Simulation summary

With r²SCAN+rVV10, we obtain for an I atom (bonded to Si, and to 2 Ni of the surface) of intact adsorbed SiI4 on clean NiSi(010) (Pnma setting, b the shortest axis) (θ = 0.89 nm⁻²) (remark: the thin slab distorts; the surface is metastable, as it has a lower form; partly dissociated, with a bond stretched by over 18%; at best metastable, as a reacted form is lower) a bonded I–Si distance of 2.88 Å, a shortest I–Ni bond length to the surface of 2.60 Å, a maximum bond length r<sub>max</sub>(I–Ni_surf) of 2.73 Å and a height above the topmost non-hydrogen atom of the adsorbate-free surface of 2.4 Å.